Task: estimate the r2SCAN+U+rVV10 result for Mn2SiO3(OH)2·H2O (space group Pca21).
Answer: CBM effective mass 0.44 m0

Q: What does r2SCAN+rVV10 give for NaBiSe2 (space group R-3m)?
A: The CBM effective mass is 0.21 m0.